Simulation summary

Ge5SiN8 in I-4, -4.5% biaxial strain in the (100) plane by PBEsol -> computed band gap E_g 2.3 eV
ZrGeO4 in Cmmm by PBEsol -> lattice constant a 6.537 Å, unit cell dimension b 6.678 Å, lattice parameter c 3.060 Å, density ρ 5.664 g cm⁻³, average nearest-neighbor distance ⟨d_NN⟩ 1.942 Å
LiCS2 in P21/c by PBEsol -> V/N 17 Å³/atom
LiMnAs (lithium manganese arsenide) in P4/nmm by PBE -> magnetization M 0.0 μB per atom
TiAl2N3 (titanium aluminum nitride) in Cmcm by r²SCAN -> density of electronic states g(E) within roughly 0.4 eV on either side of the Fermi level 0.211 states/eV per atom
SnSiC2 in Pmm2 by rev-vdW-DF2 -> density of electronic states g(E) within roughly 0.2 eV on either side of the Fermi level 0.341 states/eV per atom, Fermi velocity averaged over the Fermi surface 6.921 10⁵ m/s
moncheite (PtTe2) by PBE+D3(BJ) -> density ρ 10.35 g cm⁻³, average nearest-neighbor distance ⟨d_NN⟩ 2.705 Å, lattice constant a 4.052 Å, lattice parameter c 5.081 Å, mean bond length between the Pt site and its 6 nearest neighbours 2.705 Å [measured: density = 9.8 g/cm³ (CdI2 type, single crystal, slightly Pt-deficient, trace S, hydrostatic weighing), a = 4.01, c = 5.2 Å (CdI2 type (C6))]
Ni2Ga2N (nickel gallium nitride) in P4/mmm by PBEsol -> formation energy from the elements 0.3 eV per atom
ReAu2Cl6 (rhenium gold chloride) in R-3 by LDA (remark: not the ground state; doubtful) -> elastic tensor component C44 8.88 GPa, VRH Poisson's ratio 0.430
TaWMo in Fmm2, +1.5% biaxial strain in the (001) plane by MACE-MPA-0 (machine-learned potential) -> E_strain 10.03 meV/atom, avg. in-plane stress (+ = tension) 6.185 GPa
PbSiO3 in Pm-3m, +2.25% shear strain between [001] and [110] by r²SCAN+D3(BJ) -> computed band gap E_g 2.4 eV
MoSb (molybdenum antimonide) in P63/mmc by PBE -> density of electronic states g(E) within roughly 0.2 eV on either side of the Fermi level 0.680 states/eV per atom, Fermi velocity averaged over the Fermi surface 3.906 10⁵ m/s